{"formula": "orthorhombic LiIr₃", "sg": "Imm2, #44", "xc": "r²SCAN", "mean Bader charge (Li) [e]": 0.85, "mean Bader charge (Ir) [e]": -0.28}
{"formula": "orthorhombic Co₂OF₃", "sg": "Imma, #74", "xc": "r²SCAN+U", "mean electron effective mass [m_e]": 6.60}
{"formula": "trigonal NaLiNbCl₆", "sg": "P-31c, #163", "xc": "r²SCAN+rVV10", "electrons per atom (filled shells, Nb 4d)": 3.5, "electrons per atom (filled shells, Cl 3p)": 5.5, "band centre from the valence band top (filled shells, Cl 3p) [eV]": -3.93}
{"formula": "KAgBiCl5", "sg": "C2/c", "xc": "r²SCAN+rVV10", "formation energy [eV/atom]": -1.34}
{"formula": "monoclinic Yb(CH₃ON)₂(HCO₂)₃", "sg": "C2, #5", "xc": "r²SCAN", "effective density of valence states at 300 K [per cm³]": 2.7e+20, "distance to the next valence band of its spin [eV]": 0.02, "distance to the valence top of the other spin [eV]": 0.08}
{"formula": "monoclinic HoYNBr₃", "sg": "C2/m, #12", "xc": "r²SCAN+rVV10", "hole density of states mass [m_e]": 8.0, "effective density of valence states at 300 K [per cm³]": 5.6e+20, "distance to the next valence band [eV]": 0.31}
{"formula": "tetragonal ScHf₂Ni₉", "sg": "P4/mmm, #123", "xc": "r²SCAN", "electrons per atom (filled shells, Sc 3d)": 2.1, "band centre from the Fermi level (filled shells, Sc 3d) [eV]": -2.46, "electrons per atom (filled shells, Hf 5d)": 3.3, "band centre from the Fermi level (filled shells, Hf 5d) [eV]": -3.13, "electrons per atom (filled shells, Ni 3d)": 8.9, "band centre from the Fermi level (filled shells, Ni 3d) [eV]": -1.84}
{"formula": "triclinic MgFeAlCr₃O₈", "sg": "P1, #1", "xc": "r²SCAN+U", "nearest neighbours (Al–O) [Å]": 1.92, "nearest neighbours (Mg–O) [Å]": 1.95, "nearest neighbours (Cr–O) [Å]": 1.98, "nearest neighbours (Fe–O) [Å]": 1.99}